DFT results

AlNi2 (space group Pnma) / r2SCAN meta-GGA / average volume per atom: 11 Å3/atom